At the optB86b-vdW on r²SCAN geometries level, Ti impurity in ZrC (#225) (rich limits set by the pure elements or spontaneous vacancies, ignoring other compounds) (remark: the same calculation in r2SCAN missed its lab check; this route is in doubt) shows an equilibrium activation energy for diffusion by the Zr vacancy mechanism, relative to its most stable site (Zr-rich limit) of 12.17 eV and an equilibrium activation energy Q for diffusion via Zr vacancies in the C-rich limit, measured from its lowest-energy site of 10.98 eV.
At the RPBE on r²SCAN geometries level, V impurity in ZrB2 (#191) (rich limits set by the pure elements or spontaneous vacancies, ignoring other compounds) (remark: the same calculation in r2SCAN missed its lab check; may not be converged with the cell's size; this route is in doubt) shows an equilibrium activation energy for diffusion by the Zr vacancy mechanism, relative to its most stable site (Zr-rich limit) of 10.09 eV and an equilibrium activation energy Q for diffusion via Zr vacancies in the B-rich limit, measured from its lowest-energy site of 7.10 eV.